When an O vacancy in the near-interface region of crystalline monoclinic HfO2(001) on amorphous SiO2 (6.0 Å into the amorphous SiO2 from interface 1, total charge 0, reaction: Si-Si + H2 → Si-H + H-Si) is calculated with r2SCAN+rVV10 (remark: one path at one site in one model; an end point may not be fully relaxed; the path dips below its start; the reactants have a lower arrangement; not checked against measurements), the Ea,fwd is 2.40 eV and the energy difference between final and initial states, E_f − Ei is -0.11 eV. When an O atom (bonded to 1 Ga and 2 Zn; 3.68 Å from the defect) at an O vacancy (charge 0; the missing O was bonded to 2 Ga and 1 Zn; nearest metals Ga at 2.1 Å, Ga at 2.4 Å, Zn at 2.6 Å, In at 3.6 Å and In at 3.6 Å) in low-density amorphous InGaZnO4 (4.75 g/cm³) is calculated with r2SCAN meta-GGA (remark: such values missed their lab check; a learned potential made the glass), the ¹⁷O quadrupolar coupling constant C_Q is 4.86 MHz and the quadrupole asymmetry parameter η is 0.68. We ran r2SCAN+rVV10 on rescaled r2SCAN geometries on a F interstitial defect in cubic zirconium(III) nitride (Fm-3m, cubic) (1 bar F2 atmosphere, in the absence of compound formation) (remark: not checked against measurements) and found that its log10 of the equilibrium concentration of dissolved F in atoms per host atom at 400 °C is -2.7 and its log10 of the equilibrium concentration of dissolved F in atoms per host atom at 800 °C is -3.5. We ran HSE06 hybrid DFT on an Si2=N• dangling bond near the Si3N4/Si(001) interface (3.3 Å into the amorphous Si3N4 from interface 1, total charge 0, reaction: N-H + H′2 → N-H′ + HH′) (remark: one path at one site in one model; not checked against measurements) and found that its initial-state energy EIS referenced to the isolated neutral passivated dangling bond and H2(g) is 0.53 eV, its energy of the activated complex (ref. charge-neutral passivated site alone and free H2) is 3.52 eV and its energy of the final configuration relative to an isolated uncharged passivated centre and one H2 molecule in vacuum is 0.28 eV.